{"compound": "Ni4AgCuSn2", "space_group": "R-3m", "method": "LDA", "D(E) averaged from about 0.2 eV below to about 0.2 eV above E_F [states/eV per atom]": 0.572}
{"compound": "HfZrSi2O8", "space_group": "Pmmm", "method": "PBE", "lowest optical-branch frequency at the BZ center (negative for an imaginary mode) [1/cm]": -293.0}